First-principles data

We ran DFT (r2SCAN) on an O atom (bonded to 1 In, 1 Ga and 1 Zn; 3.00 Å from the defect) at an O vacancy holding two H (charge +2; as one H on metal and a hydroxyl; the missing O was bonded to 1 In and 3 Zn; nearest metals Zn at 1.9 Å, In at 1.9 Å, Zn at 2.0 Å, Zn at 3.1 Å and Zn at 3.2 Å) in low-density non-crystalline InGaZnO4 (mass density 4.75 g/cm³) (remark: not checked against measurements; a learned potential made the glass; without the cell's charged background, about 0.2 eV higher per unit of positive charge; with the core hole its sign may differ) and found that its O 1s binding energy shift in the initial-state approximation, relative to the O mean in the pristine film is 0.17 eV and its initial-state O 1s core-level shift (CLS) from the same atom's binding energy in the pristine structure is 0.06 eV.